First-principles data

Crystal	Space group	Case	Theory	Remark	Result
Pt5Pd2NiSi8	Pm	+2.4% uniaxial strain along [010], other dimensions held	DFT (PBE)	-	density of states within about 0.4 eV of the Fermi energy 0.284 states/eV per atom; E_strain 5.907 meV per atom; uniaxial stress (tension positive) 5.248 GPa
trigonal V3Nb2ZrN6	P3m1, #156	+2% strain applied along the [0001] axis	RPBE	-	density of states within about 0.4 eV of the Fermi energy 0.413 states/eV per atom; E_strain 6.429 meV per atom; uniaxial stress (tension positive) 10.35 GPa
trigonal ordered SnSSe0.5Te0.5	P3m1, #156	P3m1-ordered, unlike-pair fraction 20%	DFT (LDA)	-	density of states within about 0.4 eV of the Fermi energy 0.279 states/eV per atom
HfTi2W3N6	P3m1	+2% biaxial strain in the (0001) plane	DFT (r2SCAN)	-	density of states within about 0.4 eV of the Fermi energy 0.385 states/eV per atom; E_strain 14.81 meV per atom; half-trace of the in-plane stress tensor (compression negative) 11.38 GPa
TiNbO4	P-421m	-	DFT (PBEsol)	doubtful	density of states within about 0.4 eV of the Fermi energy 0.538 states/eV per atom
hexagonal tungsten trisulphide	P6/mmm, #191	-	DFT (r2SCAN)	-	density of states within about 0.4 eV of the Fermi energy 0.487 states/eV per atom
Na3Fe3NiO8	R-3m	-	DFT (PBEsol)	doubtful	density of states within about 0.4 eV of the Fermi energy 0.549 states/eV per atom; spin polarisation of the electronic states near the Fermi level -93.99 %; largest single-site spin moment (m_max) 1.186 μB
trigonal B3NSb2	P3m1, #156	-	DFT (LDA)	-	density of states within about 0.4 eV of the Fermi energy 0.180 states/eV per atom
hexagonal Co6ZrGe6	P6/mmm, #191	-	DFT (PBEsol)	-	density of states within about 0.4 eV of the Fermi energy 0.732 states/eV per atom
monoclinic Ir2Sr3S7	C2/m, #12	-	optB88-vdW	-	density of states within about 0.4 eV of the Fermi energy 0.493 states/eV per atom
rhombohedral MnCdTe2	R-3m, #166	-	DFT (PBEsol)	-	density of states within about 0.4 eV of the Fermi energy 0.397 states/eV per atom; largest single-site spin moment (m_max) 4.145 μB
monoclinic NbBiSb2O10	Pm, #6	-	DFT (PBEsol)	doubtful	density of states within about 0.4 eV of the Fermi energy 0.114 states/eV per atom
monoclinic Mo6C5	C2/m, #12	+1% strain applied along the [100] axis	DFT (PBEsol)	-	density of states within about 0.4 eV of the Fermi energy 0.588 states/eV per atom; E_strain 0.966 meV per atom; uniaxial stress (tension positive) 3.151 GPa
hexagonal Cu10LaNa	P6/mmm, #191	cell parameters taken from NaLaPd10	DFT (PBE)	-	density of states within about 0.4 eV of the Fermi energy 0.434 states/eV per atom
orthorhombic PtRu5	Pmmn, #59	+0.75% biaxial strain parallel to (001)	DFT (r2SCAN)	-	density of states within about 0.4 eV of the Fermi energy 0.939 states/eV per atom; E_strain 2.922 meV per atom; half-trace of the in-plane stress tensor (compression negative) 4.720 GPa
FeCu3Co4Mn4Ni4	I4mm	at 2.5 GPa	DFT (r2SCAN)	-	density of states within about 0.4 eV of the Fermi energy 0.683 states/eV per atom; spin polarisation of the electronic states near the Fermi level -38.81 %; largest single-site spin moment (m_max) 3.325 μB
TaVSi4	P2	+1% biaxial strain in the (100) plane	DFT (r2SCAN)	-	density of states within about 0.4 eV of the Fermi energy 0.367 states/eV per atom
tetragonal Ni4ZrAs2	P42/mnm, #136	-	PW91+SOC	-	density of states within about 0.4 eV of the Fermi energy 0.724 states/eV per atom
Nb2CN	C2/m	-	DFT (PBE)	-	density of states within about 0.4 eV of the Fermi energy 0.377 states/eV per atom
orthorhombic TiWO4	Pmn21, #31	under 8 GPa	vdW-DF-cx	-	density of states within about 0.4 eV of the Fermi energy 0.402 states/eV per atom
μ-Fe7Nb6	R-3m, #166	+2% biaxial strain parallel to (0001)	DFT (PBE)	-	density of states within about 0.4 eV of the Fermi energy 1.213 states/eV per atom; spin polarisation of the electronic states near the Fermi level -8.07 %; largest single-site spin moment (m_max) 1.775 μB; E_strain 10.86 meV per atom; half-trace of the in-plane stress tensor (compression negative) 6.395 GPa
hexagonal Mo3TaS8	P-6m2, #187	+3% biaxial strain parallel to (0001)	DFT (r2SCAN)	-	density of states within about 0.4 eV of the Fermi energy 0.173 states/eV per atom
In	R-3m	-	DFT (r2SCAN)	-	density of states within about 0.4 eV of the Fermi energy 0.404 states/eV per atom
Ga4B2N3P3	P3m1	on the lattice of Al4B2N3P3	DFT (LDA)	-	density of states within about 0.4 eV of the Fermi energy 0.150 states/eV per atom
hexagonal Pt10LaNa	P6/mmm, #191	-	DFT (PBE)	-	density of states within about 0.4 eV of the Fermi energy 0.673 states/eV per atom
orthorhombic ReMo3Se8	Pmm2, #25	-	r²SCAN+rVV10	-	density of states within about 0.4 eV of the Fermi energy 0.221 states/eV per atom
trigonal AlGa3N3As	P3m1, #156	-	DFT (r2SCAN)	-	density of states within about 0.4 eV of the Fermi energy 0.086 states/eV per atom
monoclinic TaAsO	C2/m, #12	-	DFT (PBEsol)	-	density of states within about 0.4 eV of the Fermi energy 0.287 states/eV per atom
Na2LiNi3O6	P-1	-4.5% biaxial strain in the (010) plane, other dimensions held	DFT (PBE)	-	density of states within about 0.4 eV of the Fermi energy 0.291 states/eV per atom; spin polarisation of the electronic states near the Fermi level 93.44 %; largest single-site spin moment (m_max) 0.813 μB
orthorhombic WVO5	Pmn21, #31	+1.2% biaxial strain parallel to (001)	DFT (PBEsol)	-	density of states within about 0.4 eV of the Fermi energy 0.235 states/eV per atom; spin polarisation of the electronic states near the Fermi level 66.75 %; largest single-site spin moment (m_max) 0.693 μB; E_strain 2.863 meV per atom; half-trace of the in-plane stress tensor (compression negative) 3.312 GPa
rhombohedral Pd3Li2SeO8	R-3m, #166	-	DFT (PBE)	-	density of states within about 0.4 eV of the Fermi energy 0.458 states/eV per atom
tetragonal ordered Zr0.6Hf0.4Se2	I4/mmm, #139	under 1.5 GPa	DFT (PBEsol)	doubtful	density of states within about 0.4 eV of the Fermi energy 0.420 states/eV per atom